r²SCAN run on MgNiIrZn (space group F-43m) finished: imaginary part of the interband dielectric function at 0.5 eV = 26, imaginary part of the interband dielectric function at 0.75 eV = 36, imaginary part of the interband dielectric function at 1 eV = 38, imaginary part of the interband dielectric function at 1.25 eV = 29, imaginary part of the interband dielectric function at 1.5 eV = 22, imaginary part of the interband dielectric function at 2 eV = 17
r²SCAN run on Pt₅ZnAl₂ (space group Cmmm) finished: imaginary part of the interband dielectric function at 0.5 eV = 18, imaginary part of the interband dielectric function at 0.75 eV = 22, imaginary part of the interband dielectric function at 1 eV = 38, imaginary part of the interband dielectric function at 1.25 eV = 41, imaginary part of the interband dielectric function at 1.5 eV = 38, imaginary part of the interband dielectric function at 2 eV = 25
r²SCAN run on Ba₂Pd₄InGe (space group P3̄m1) finished: imaginary part of the interband dielectric function at 0.5 eV = 34, imaginary part of the interband dielectric function at 0.75 eV = 13, imaginary part of the interband dielectric function at 1 eV = 12, imaginary part of the interband dielectric function at 1.25 eV = 12, imaginary part of the interband dielectric function at 1.5 eV = 9.2, imaginary part of the interband dielectric function at 2 eV = 7.8
r²SCAN run on Fe₄Rh (space group C2/m) finished: imaginary part of the interband dielectric function at 0.5 eV = 61, imaginary part of the interband dielectric function at 0.75 eV = 46, imaginary part of the interband dielectric function at 1 eV = 38, imaginary part of the interband dielectric function at 1.25 eV = 31, imaginary part of the interband dielectric function at 1.5 eV = 24, imaginary part of the interband dielectric function at 2 eV = 19
r²SCAN run on Ca₃Ag₂Sn (space group P3̄m1) finished: imaginary part of the interband dielectric function at 0.5 eV = 51, imaginary part of the interband dielectric function at 0.75 eV = 48, imaginary part of the interband dielectric function at 1 eV = 53, imaginary part of the interband dielectric function at 1.25 eV = 29, imaginary part of the interband dielectric function at 1.5 eV = 16, imaginary part of the interband dielectric function at 2 eV = 9.5
r²SCAN run on CaScNi₄ (space group F4̄3m) finished: imaginary part of the interband dielectric function at 3 eV = 13, imaginary part of the interband dielectric function at 5 eV = 7.2
r²SCAN run on V₁₁Pt (space group Immm) finished: imaginary part of the interband dielectric function at 3 eV = 24, imaginary part of the interband dielectric function at 5 eV = 7.9
r²SCAN run on Sr₄Pd₂Al₃ (space group C2/m) finished: imaginary part of the interband dielectric function at 3 eV = 5.3, imaginary part of the interband dielectric function at 5 eV = 3.5
r²SCAN run on TaRhIrPt (space group Pmmm) finished: imaginary part of the interband dielectric function at 0.5 eV = 8.6, imaginary part of the interband dielectric function at 0.75 eV = 23, imaginary part of the interband dielectric function at 1 eV = 40, imaginary part of the interband dielectric function at 1.25 eV = 34, imaginary part of the interband dielectric function at 1.5 eV = 24, imaginary part of the interband dielectric function at 2 eV = 31
r²SCAN run on YIrAl₄Si₂ (space group P4/mmm) finished: imaginary part of the interband dielectric function at 3 eV = 15, imaginary part of the interband dielectric function at 5 eV = 10
r²SCAN run on FeCo (space group Imma) finished: imaginary part of the interband dielectric function at 0.5 eV = 20, imaginary part of the interband dielectric function at 0.75 eV = 16, imaginary part of the interband dielectric function at 1 eV = 16, imaginary part of the interband dielectric function at 1.25 eV = 13, imaginary part of the interband dielectric function at 1.5 eV = 13, imaginary part of the interband dielectric function at 2 eV = 15
r²SCAN run on AcHg₂Al₂ (space group P4/nmm) finished: imaginary part of the interband dielectric function at 0.5 eV = 50, imaginary part of the interband dielectric function at 0.75 eV = 38, imaginary part of the interband dielectric function at 1 eV = 24, imaginary part of the interband dielectric function at 1.25 eV = 23, imaginary part of the interband dielectric function at 1.5 eV = 23, imaginary part of the interband dielectric function at 2 eV = 26
r²SCAN run on LiSr₄Ag₃ (space group Pmm2) finished: imaginary part of the interband dielectric function at 3 eV = 2.7, imaginary part of the interband dielectric function at 5 eV = 2.2
r²SCAN run on HfNbMo₁₄ (space group Cmmm) finished: imaginary part of the interband dielectric function at 3 eV = 23, imaginary part of the interband dielectric function at 5 eV = 17
r²SCAN run on MnAu5Zn4 (space group P4/mmm) finished: imaginary part of the interband dielectric function at 3 eV = 10, imaginary part of the interband dielectric function at 5 eV = 4.4
r²SCAN run on YZn₃Al (space group I4mm) finished: imaginary part of the interband dielectric function at 0.5 eV = 37, imaginary part of the interband dielectric function at 0.75 eV = 25, imaginary part of the interband dielectric function at 1 eV = 26, imaginary part of the interband dielectric function at 1.25 eV = 17, imaginary part of the interband dielectric function at 1.5 eV = 12, imaginary part of the interband dielectric function at 2 eV = 15